Crystal	Space group	Method	Result
triclinic intermetallic Mg2In6Sn	P-1	r²SCAN	interband ε_2 at 3 eV 7.4; interband ε_2 at 5 eV 1.5
tetragonal intermetallic CaIn6	P4/nbm	r²SCAN	interband ε_2 at 0.5 eV 106; interband ε_2 at 0.75 eV 51; interband ε_2 at 1 eV 37; interband ε_2 at 1.25 eV 47; interband ε_2 at 1.5 eV 45; interband ε_2 at 2 eV 35
orthorhombic CaSbAs	Cmcm	r²SCAN+rVV10	interband ε_2 at 0.5 eV 44; interband ε_2 at 0.75 eV 39; interband ε_2 at 1 eV 32; interband ε_2 at 1.25 eV 20; interband ε_2 at 1.5 eV 14; interband ε_2 at 2 eV 8.0
trigonal intermetallic In2Ga6Sn	P-3m1	r²SCAN	interband ε_2 at 0.5 eV 215; interband ε_2 at 0.75 eV 160; interband ε_2 at 1 eV 114; interband ε_2 at 1.25 eV 75; interband ε_2 at 1.5 eV 55; interband ε_2 at 2 eV 27
tetragonal nickel tin telluride Ni12Sn3Te	P4/mmm	r²SCAN	interband ε_2 at 3 eV 9.0; interband ε_2 at 5 eV 8.9
hexagonal intermetallic Mg4Pt2GaAl	P-6m2	r²SCAN	interband ε_2 at 3 eV 11; interband ε_2 at 5 eV 6.4
tetragonal niobium aluminum antimonide Nb5AlSb2	I4/mcm	r²SCAN	interband ε_2 at 3 eV 15; interband ε_2 at 5 eV 9.3
hexagonal intermetallic MgAl2	P6_3/mmc	r²SCAN	interband ε_2 at 0.5 eV 214; interband ε_2 at 0.75 eV 150; interband ε_2 at 1 eV 95; interband ε_2 at 1.25 eV 68; interband ε_2 at 1.5 eV 42; interband ε_2 at 2 eV 22
V2Os3Si2	R3m	r²SCAN	interband ε_2 at 0.5 eV 0.29; interband ε_2 at 0.75 eV 2.2; interband ε_2 at 1 eV 4.5; interband ε_2 at 1.25 eV 19; interband ε_2 at 1.5 eV 24; interband ε_2 at 2 eV 27
orthorhombic intermetallic Ca3CuAl4	Pmmn	r²SCAN	interband ε_2 at 0.5 eV 24; interband ε_2 at 0.75 eV 25; interband ε_2 at 1 eV 34; interband ε_2 at 1.25 eV 31; interband ε_2 at 1.5 eV 25; interband ε_2 at 2 eV 18
orthorhombic scandium nickel silicide Sc3Ni2Si3	Cmcm	r²SCAN	interband ε_2 at 0.5 eV 61; interband ε_2 at 0.75 eV 38; interband ε_2 at 1 eV 28; interband ε_2 at 1.25 eV 22; interband ε_2 at 1.5 eV 22; interband ε_2 at 2 eV 17
trigonal tantalum niobium gallium boride Ta3NbGa2B2	P3m1	r²SCAN	interband ε_2 at 3 eV 18; interband ε_2 at 5 eV 12
tetragonal barium cobalt iridium phosphide BaCoIrP2	I-4m2	r²SCAN	interband ε_2 at 3 eV 11; interband ε_2 at 5 eV 6.3
SrRh3C	Pm-3m	r²SCAN	interband ε_2 at 3 eV 11; interband ε_2 at 5 eV 4.3
rhombohedral intermetallic La2Rh3Pt	R-3m	r²SCAN	interband ε_2 at 0.5 eV 53; interband ε_2 at 0.75 eV 52; interband ε_2 at 1 eV 39; interband ε_2 at 1.25 eV 40; interband ε_2 at 1.5 eV 46; interband ε_2 at 2 eV 25
cubic intermetallic TiRhIr6	Fm-3m	r²SCAN	interband ε_2 at 0.5 eV 122; interband ε_2 at 0.75 eV 88; interband ε_2 at 1 eV 57; interband ε_2 at 1.25 eV 55; interband ε_2 at 1.5 eV 45; interband ε_2 at 2 eV 45
orthorhombic intermetallic HfNiAl2	Cmcm	r²SCAN	interband ε_2 at 0.5 eV 28; interband ε_2 at 0.75 eV 28; interband ε_2 at 1 eV 26; interband ε_2 at 1.25 eV 34; interband ε_2 at 1.5 eV 31; interband ε_2 at 2 eV 23
orthorhombic intermetallic Pd5Pt6Ga	Immm	r²SCAN	interband ε_2 at 0.5 eV 141; interband ε_2 at 0.75 eV 79; interband ε_2 at 1 eV 54; interband ε_2 at 1.25 eV 41; interband ε_2 at 1.5 eV 32; interband ε_2 at 2 eV 20
tetragonal intermetallic Mg4AgGa5	P4/mmm	r²SCAN	interband ε_2 at 3 eV 11; interband ε_2 at 5 eV 2.5
hexagonal intermetallic ErMg2	P6_3/mmc	r²SCAN	interband ε_2 at 0.5 eV 121; interband ε_2 at 0.75 eV 60; interband ε_2 at 1 eV 34; interband ε_2 at 1.25 eV 17; interband ε_2 at 1.5 eV 9.7; interband ε_2 at 2 eV 9.0
hexagonal titanium manganese boride TiMnB4	P6/mmm	r²SCAN	interband ε_2 at 3 eV 12; interband ε_2 at 5 eV 8.5
tetragonal intermetallic La2Pt2Bi	P4/mbm	r²SCAN+rVV10	interband ε_2 at 3 eV 15; interband ε_2 at 5 eV 8.1
Sc2Pt2In3Ga	Cm	r²SCAN	interband ε_2 at 0.5 eV 37; interband ε_2 at 0.75 eV 28; interband ε_2 at 1 eV 30; interband ε_2 at 1.25 eV 30; interband ε_2 at 1.5 eV 26; interband ε_2 at 2 eV 19
Hf2BC	Cmcm	r²SCAN	interband ε_2 at 0.5 eV 18; interband ε_2 at 0.75 eV 12; interband ε_2 at 1 eV 10; interband ε_2 at 1.25 eV 10; interband ε_2 at 1.5 eV 12; interband ε_2 at 2 eV 15
orthorhombic intermetallic BaSrPd2Al4	Amm2	r²SCAN	interband ε_2 at 0.5 eV 53; interband ε_2 at 0.75 eV 51; interband ε_2 at 1 eV 31; interband ε_2 at 1.25 eV 18; interband ε_2 at 1.5 eV 14; interband ε_2 at 2 eV 8.2
cubic perovskite PdEuH3	-	r²SCAN	interband ε_2 at 0.5 eV 53; interband ε_2 at 0.75 eV 25; interband ε_2 at 1 eV 6.2; interband ε_2 at 1.25 eV 1.2; interband ε_2 at 1.5 eV 1.5; interband ε_2 at 2 eV 3.4
orthorhombic intermetallic Ag5Au	Cmmm	r²SCAN	interband ε_2 at 3 eV 1.4; interband ε_2 at 5 eV 4.3
hexagonal zirconium tin phosphide Zr6Sn2P	P-62m	r²SCAN	interband ε_2 at 0.5 eV 45; interband ε_2 at 0.75 eV 44; interband ε_2 at 1 eV 37; interband ε_2 at 1.25 eV 35; interband ε_2 at 1.5 eV 30; interband ε_2 at 2 eV 19
Ni3Ti-type Pt3Ti	-	r²SCAN	interband ε_2 at 0.5 eV 44; interband ε_2 at 0.75 eV 34; interband ε_2 at 1 eV 41; interband ε_2 at 1.25 eV 37; interband ε_2 at 1.5 eV 31; interband ε_2 at 2 eV 40
hexagonal scandium magnesium platinum silicide Sc3Mg3PtSi2	P-62m	r²SCAN	interband ε_2 at 3 eV 11; interband ε_2 at 5 eV 9.8
Hf4C2SbTe	P-6m2	r²SCAN	interband ε_2 at 0.5 eV 39; interband ε_2 at 0.75 eV 43; interband ε_2 at 1 eV 36; interband ε_2 at 1.25 eV 24; interband ε_2 at 1.5 eV 23; interband ε_2 at 2 eV 14
orthorhombic yttrium ruthenium rhodium germanide Y2RuRhGe2	Pmc2_1	r²SCAN	interband ε_2 at 3 eV 13; interband ε_2 at 5 eV 9.2